First-principles data

formula	symmetry	system	functional	remark	result
clean Si(001)-(2×1) apart from the reaction site	-	reaction Si2H5* → SiH2* + SiH3* (decomposition of an adsorbed fragment; the group's SiH3 moves to a surface Si atom that is three or more bonds from its site, and its Si atom bonds to a surface Si atom that is two bonds from its site) at the two atoms of one dimer (Si-Si2H5 and Si-H), 2.36 nm² simulation cell	HSE06-D3(BJ)//r2SCAN+rVV10	not checked against measurements; a state with two lone dangling bonds may have a lower, spin-polarized form; other bonds change too; the reference surface relaxed to a lower form	net energy change on reaction, ΔE -0.55 eV
CH2 adsorbed on Ir(111) precovered with 7.8 Cl per nm²	-	1.03 nm² cell	rev-vdW-DF2	this method missed its lab check on clean surfaces; the layer rearranges into a higher form than its reference, and a lower one may exist; an adsorbed state may be short-lived; the search may have missed a lower arrangement of the layer	change in adsorption energy relative to the clean surface (positive = weaker binding) 0.75 eV
molybdenum nitride (MoN)	Pnma	vacancy-mediated Hf diffusion, replacing molybdenum, paired with a molybdenum vacancy, axes b < c < a, rich limits from the pure elements or spontaneous vacancy formation, competing compounds not considered	PBEsol on r2SCAN geometries	the same calculation in r2SCAN missed its lab check; the perfect host can distort, which makes this less sure; a structure wasn't relaxed in its final electronic state; diffusion in real samples may be far faster	activation energy of diffusion with equilibrium vacancies, Mo-rich 3.99 eV; activation energy of diffusion with equilibrium vacancies, N-rich 2.92 eV
β-Si3N4(0001), rearranged from the bare surface, with 3 O substituted for 2 N at 2.7 places per nm²	-	in-plane supercell area: 1.50 nm2	r2SCAN+rVV10	a rebuilt layer, which a real surface needn't reach	N_broken (back bonds, per cell) 5
TS of H3O⁺-assisted aqueous acid hydrolysis of the Ge–Si bond in the Ge(SiH3)2(OH)–SiH3 cluster model of SiGe	-	3 further explicit waters, etchant at 1 mol/L, direct path with no adduct; at this point: Ge-O forms, Ge-Si breaks and H transfer	ωB97M-V/SMD//B3LYP-D4	-	Wiberg bond order (WBO) of the germanium–silicon bond to the leaving group 0.12; intrinsic atomic orbital partial charge on the central germanium atom 0.74 e; IAO atomic charge on the departing Si atom -0.11 e; WBI(Ge–O, forming) 0.62
gaseous ScCl2(NHtBu)⁻	-	doublet, anion of: (tert-butylamido)dichloroscandium	ωB97X-D3(BJ)	-	energy of zero-point vibrations 3.781 eV
Ru-substituted 2H-MoTe2 (P63/mmc, 4.17% of Mo replaced, N_Ru = 5.4×10²⁰ cm⁻³)	-	bulk van der Waals crystal, ordered neutral dopants, lattice fixed at undoped-host r2SCAN+rVV10 values, mm2 (C2v) site, without spin-orbit coupling	r2SCAN on r2SCAN+rVV10 geometries	not checked against measurements; another form is close in energy, and other methods may prefer it; other states lie between the host-like edges	calculated bandgap shift upon doping, measured between the host-like band edges 0.054 eV
wurtzite AlN	P63mc	Mg on Al's site next to Zn on Al's site, in its lowest form at each charge	DD-r2SCAN	the spin is unsure; not checked against measurements	defect relaxation volume in charge state +1 at EF = E_VBM 9.9 Å^3; charge-state +1 relaxation volume, Fermi level pinned to the conduction band edge 16.9 Å^3; slope of defect formation energy vs. (001) biaxial tensile strain, charge state +1, Fermi level at VBM -189 meV/%; minimum ∂E_form/∂ε over orientations, uniaxial tension along [100] with lateral relaxation, charge state +1, Fermi level at Ev -81 meV/%; upper limit over orientations of the formation energy vs. tensile strain slope, uniaxial stress along [100], charge +1, Fermi energy at the valence band edge -40 meV/%